The (10-10) surface of Sc2GaN3 (P-3m1) (10.8 Å film) was studied in DFT-PBEsol, where its EA equals 3.28 eV.
The (100) surface of Al2PAs (Pmn21) (5.9 Å film) was studied in HSEsol, where its EA equals 5.05 eV.
an Ag$_2$Br$_3$Li(100) slab (Cmmm) (8.4 Å film) was studied in WC, where its EA equals 3.96 eV.
Within rSCAN, a sheet of Sn3PbS2Se2 (remark: doubtful) is found to have an EA of 3.25 eV.
Within SCAN, a (001) film of CsCl (about 14 Å thick, with Tl for the outermost Cs) is found to have an EA of 2.69 eV.
Within DFT (LDA), a free-standing 2D crystal of AsP$_2$Sb (P1) (1 layer) (remark: doubtful) is found to have an EA of 3.60 eV.
a SeTe$_2$(100) slab (C2) (10.8 Å film) was studied in LDA+SOC, where its EA equals 4.37 eV.
an AlInPSb(11$\bar{2}$0) slab (R3m) (6.4 Å film) was studied in revTPSS, where its EA equals 4.69 eV.
Within DFT (LDA), the (11-20) surface of SiGe (P3m1) (7.9 Å film, hydrogen-capped) is found to have an EA of 3.57 eV.
Within DFT (LDA), a sheet of Bi2Sb2SeTe5 (P2/m) (2 layers) is found to have an EA of 4.54 eV.
Within DFT-PBE, an AgCuS(100) slab (Cmcm) (7.8 Å film) is found to have an EA of 3.98 eV.
Within rSCAN, a BC8 Si(110) slab (9.3 Å film, hydrogen-capped) is found to have an EA of 3.96 eV.
Within PBE+D4, an AlGaO$_3$(11$\bar{2}$0) slab (R3c) (9.7 Å film) is found to have an EA of 4.58 eV.
an orthorhombic Cl$_2$Zn(100) slab (6.4 Å film) was studied in DFT-PBEsol, where its EA equals 3.02 eV.
a BiCs$_5$Sb$_2$Sr$_2$(100) slab (I4mm) (12.0 Å film) was studied in DFT-PBE, where its EA equals 2.02 eV.
Within HSE06@PBE, the (0001) surface of SnO2 (P3121) (12.8 Å film) is found to have an EA of 5.82 eV. In experiments on SnO2 (P42/mnm), the electron affinity is 4.8 eV.
a 4H-Ge(0001) slab (13.3 Å film, hydrogen-capped) was studied in rSCAN, where its EA equals 3.95 eV.
a PbSeSnTe(11$\bar{2}$0) slab (R3m) (8.8 Å film) was studied in DFT (LDA), where its EA equals 4.15 eV.
a GaN$_2$Sc(10$\bar{1}$0) slab (R$\bar{3}$m) (4.5 Å film) was studied in DFT (LDA), where its EA equals 3.30 eV.
Within DFT-PBE, the (100) surface of Ga5P4Sb (Imm2) (6.0 Å film) is found to have an EA of 4.79 eV.
Within DFT-r2SCAN, a PbS(10$\bar{1}$0) slab (P6$_3$mc) (10.7 Å film) is found to have an EA of 4.01 eV. In the lab, PbS (Fm-3m) shows an electron affinity of 4.6 eV (300 K).
Within DFT (LDA), a zincblende CSi(110) slab (9.2 Å film, hydrogen-capped) is found to have an EA of 3.31 eV.
Within r2SCAN+D3(BJ), a free-standing 2D crystal of In$_2$SeTe (Cm) (2 layers) (remark: doubtful) is found to have an EA of 4.30 eV.
The (010) surface of AlGa2B3N6 (Cm) (4.3 Å film) was studied in DFT-PBEsol, where its EA equals 4.38 eV.
The (001) surface of monoclinic HfO2 (P21/c) (7.8 Å film) was studied in DFT-HSE06, where its EA equals 2.45 eV. As measured, HfO2 (phase not stated) has an electron affinity of 2.5 eV.
Within DFT-r2SCAN, a HfO$_4$Ti(010) slab (P2$_1$/m) (5.8 Å film) is found to have an EA of 3.29 eV.
a S$_2$Sn(110) slab (I$\bar{4}$2d) (5.7 Å film) was studied in DFT-PBE, where its EA equals 3.98 eV. As measured, S2Sn (P-3m1) has an electron affinity of 4.16 eV (single crystal, 300 K, slight surface contamination, possible band bending, XPS and IPES).
The (100) surface of Ga4AlAs5 (Imm2) (6.0 Å film) was studied in DFT-PBEsol, where its EA equals 4.91 eV.
A free-standing 2D crystal of As$_2$Se$_3$ was studied in DFT-PBE, where its EA equals 3.72 eV.
Within DFT-PBEsol, a sheet of AlInGa10Te10Se2 (remark: doubtful) is found to have an EA of 3.99 eV.
a Bi$_5$GaIn$_4$(100) slab (I$\bar{4}$m2) (9.6 Å film) was studied in DFT-r2SCAN, where its EA equals 4.07 eV.
The (100) surface of SnSi (Pmma) (8.4 Å film, hydrogen-capped) was studied in DFT (LDA), where its EA equals 3.54 eV.